trigonal SnVSe4 (space group No. 164) | PBEsol | near-Fermi-level density of states (DOS, window half-width ≈ 0.2 eV) 0.433 states/eV per atom | spin polarisation near the Fermi level 67.59 % | highest spin magnetic moment among all atomic sites 1.247 Bohr magnetons